compound  symmetry  case  functional  remark  result
monoclinic zirconium oxide  -  Ga_Zr-N_O, minimum-energy configuration at every charge state  HSE06  the supercell may bias an open shell's anisotropy; not checked against measurements  transition level above the valence band top at a hydrostatic volume change of -1.5% (+3/+2) 1.439 eV; transition level above the valence band top at a hydrostatic volume change of +1.5% (+3/+2) 1.577 eV; transition level above the valence band top at -2% biaxial strain in the (001) plane (+3/+2) 1.579 eV; transition level above the valence band top at +2% biaxial strain in the (001) plane (+3/+2) 1.499 eV; transition level above the valence band top at -1% strain under uniaxial stress along [100] (+3/+2) 1.541 eV; transition level above the valence band top at +1% strain under uniaxial stress along [100] (+3/+2) 1.462 eV
theta-aluminium oxide  -  Hf_Al-N_O, minimum-energy configuration at every charge state  HSE06  the supercell may bias an open shell's anisotropy; not checked against measurements  transition level above the valence band top at a hydrostatic volume change of -1.5% (0/-1) 6.194 eV; transition level above the valence band top at a hydrostatic volume change of +1.5% (0/-1) 6.139 eV; transition level above the valence band top at -2% biaxial strain in the (001) plane (0/-1) 6.288 eV; transition level above the valence band top at +2% biaxial strain in the (001) plane (0/-1) 6.042 eV; transition level above the valence band top at -1% strain under uniaxial stress along [100] (0/-1) 6.190 eV; transition level above the valence band top at +1% strain under uniaxial stress along [100] (0/-1) 6.145 eV
4H-carborundum  -  F_C-Ge_Si, minimum-energy configuration at every charge state  HSE06  its two charges lie on unlike sites or axes; not checked against measurements  transition level above the valence band top at a hydrostatic volume change of -1.5% (+3/+1) 0.860 eV; transition level above the valence band top at a hydrostatic volume change of +1.5% (+3/+1) 0.878 eV; transition level above the valence band top at -2% biaxial strain in the (001) plane (+3/+1) 0.667 eV; transition level above the valence band top at +2% biaxial strain in the (001) plane (+3/+1) 0.862 eV; transition level above the valence band top at -1% strain under uniaxial stress along [100] in the most favourable orientation (+3/+1) 0.723 eV; transition level above the valence band top at +1% strain under uniaxial stress along [100] in the most favourable orientation (+3/+1) 0.826 eV
β-gallia  C2/m  Fe_Ga-Mg_Ga, minimum-energy configuration at every charge state  HSE06  the supercell may bias an open shell's anisotropy; not checked against measurements  transition level above the valence band top at a hydrostatic volume change of -1.5% (+1/0) 0.689 eV; transition level above the valence band top at a hydrostatic volume change of +1.5% (+1/0) 0.597 eV; transition level above the valence band top at -2% biaxial strain in the (001) plane (+1/0) 0.752 eV; transition level above the valence band top at +2% biaxial strain in the (001) plane (+1/0) 0.438 eV; transition level above the valence band top at -1% strain under uniaxial stress along [100] (+1/0) 0.697 eV; transition level above the valence band top at +1% strain under uniaxial stress along [100] (+1/0) 0.583 eV